First-principles data

* Cu2La2Ge3 (space group #63): r2SCAN formation energy per atom -0.68 eV/atom
* Pt42Ni5Ca (space group #164): r2SCAN formation energy per atom -0.10 eV/atom